First-principles data

HSE06 run on AcLaTl2Te3Se in Pm finished: mean bond length at the Se site for 6-fold coordination = 3.380 angstrom, mean bond length at the Te site for 6-fold coordination = 3.384 angstrom
r2SCAN run on Sc8C2TeSeS2 in C2/m finished: mean bond length at the Se site for 6-fold coordination = 2.579 angstrom, mean bond length at the Te site for 6-fold coordination = 2.751 angstrom
r2SCAN run on ordered Y2PTe0.25Se0.75 in Imm2 finished: mean bond length at the Se site for 6-fold coordination = 3.005 angstrom
r2SCAN run on ordered Sn4As3Se0.5S0.5 in Immm finished: mean bond length at the Se site for 6-fold coordination = 2.945 angstrom
PBEsol run on Ge8Sn4SeSTe10 in Cm finished: mean bond length at the Se site for 6-fold coordination = 2.914 angstrom, mean bond length at the S site for 6-fold coordination = 2.867 angstrom
HSE06 run on Mg6SSe5 in C2/m finished: mean bond length at the Se site for 6-fold coordination = 2.718 angstrom
HSE06 run on SrMg5Se6 in C2/m finished: mean bond length at the Se site for 6-fold coordination = 2.808 angstrom
r2SCAN run on La8P4Se3 in C2/m finished: mean bond length at the Se site for 6-fold coordination = 3.053 angstrom
r2SCAN run on ordered PbSnS0.5Te0.75Se0.75 in P2/m finished: mean bond length at the Se site for 6-fold coordination = 3.110 angstrom, mean bond length at the Te site for 6-fold coordination = 3.134 angstrom
HSE06 run on Mg6Te5Se in C2/m finished: mean bond length at the Se site for 6-fold coordination = 2.809 angstrom, mean bond length at the Te site for 6-fold coordination = 2.955 angstrom
r2SCAN run on ordered CdS0.2Se0.8 in C2/m finished: mean bond length at the Se site for 6-fold coordination = 2.840 angstrom
HSE06 run on SrMg5Se2S4 in C2 finished: mean bond length at the Se site for 6-fold coordination = 2.764 angstrom, mean bond length at the S site for 6-fold coordination = 2.701 angstrom
r2SCAN run on Sc4SbTeSe2 in P2/m finished: mean bond length at the Se site for 6-fold coordination = 2.742 angstrom
HSE06 run on NaSbSeS in P2/m finished: mean bond length at the Se site for 6-fold coordination = 2.895 angstrom, mean bond length at the S site for 6-fold coordination = 2.900 angstrom